Simulation summary

We ran r2SCAN meta-GGA on an O atom (bonded to 3 Ga; 3.21 Å from the defect) at an O vacancy (charge +2; the missing O was bonded to 3 Ga; nearest metals Ga at 1.7 Å, Ga at 2.4 Å, Ga at 2.7 Å, Ga at 2.9 Å and Ga at 3.2 Å) in amorphous Ga-Zn mixed oxide with a molar Ga-to-Zn ratio of 5:1 (remark: such values missed their lab check; a learned potential made the glass) and found that its ¹⁷O quadrupolar coupling constant C_Q is 4.98 MHz and its quadrupolar asymmetry parameter ηQ is 0.49.
We ran r2SCAN meta-GGA on an O atom (bonded to 4 Zn; 3.78 Å from the defect) at interstitial H (charge +1; as a hydroxyl; nearest metals Zn at 2.4 Å, Zn at 2.4 Å, Zn at 2.5 Å, Zn at 2.5 Å and Zn at 2.7 Å) in amorphous Ga-Zn mixed oxide with a molar Ga-to-Zn ratio of 1:5 (remark: such values missed their lab check; a learned potential made the glass; the sign means little, as η is near 1) and found that its ¹⁷O quadrupolar coupling constant C_Q is 2.25 MHz and its quadrupolar asymmetry parameter ηQ is 0.99.
When an O atom (bonded to 3 In; to 4 In without the defect; 2.61 Å from the defect) at an O vacancy (charge +2; the missing O was bonded to 4 In; nearest metals In at 2.2 Å, In at 2.2 Å, In at 2.4 Å, In at 2.4 Å and In at 3.0 Å) in amorphous In-Zn mixed oxide with a molar In-to-Zn ratio of 5:1 is calculated with LAK on r2SCAN geometries (remark: such values missed their lab check; a learned potential made the glass), the ¹⁷O quadrupolar coupling constant C_Q is 2.60 MHz.
We ran LAK on r2SCAN geometries on an O atom (bonded to 2 In and 1 Zn; 3.79 Å from the defect) at interstitial H (charge -1; as a hydroxyl; nearest metals Zn at 2.4 Å, Zn at 2.5 Å, Ga at 2.5 Å, In at 2.8 Å and Ga at 3.0 Å) in amorphous 2:1:3 indium-gallium-zinc oxide (remark: such values missed their lab check; a learned potential made the glass; metals trap two of the electrons, and in HSE06 such forms are almost never as stable as charge +1; includes a lasting rearrangement of the glass) and found that its ¹⁷O quadrupolar coupling constant C_Q is 4.78 MHz.